Computed values

- Cr2Si5O12 (C2): r2SCAN+U largest atomic moment 2.86 μB, magnetisation 0.00 T, lead of parallel spins over the best other order -256 meV per magnetic atom
- Zr2Mn2Y2CaNaO12 (Cc): r²SCAN largest atomic moment 3.14 μB, magnetisation 0.35 T, lead of parallel spins over the best other order 3 meV per magnetic atom